Simulation summary

* N diffusion along the coincidence interface of Ru(0001) with Ti(0001), 16:13 surface cells in registry, relative rotation 13.9°, titanium strained by 2.2% and 2.2%: r²SCAN (remark: this method missed its lab check; an idealized interface) ΔE_sub of N relative to the most stable N state there 2.43 eV